Simulation summary

| formula | functional | remark | segregation energy from its most stable site in bulk Ag (negative if bound) [eV] |
|---|---|---|---|
| tellurium diffusion along the Σ5 (210)[001] symmetric tilt grain boundary in fcc silver | r²SCAN | this method missed its lab check | -0.62 |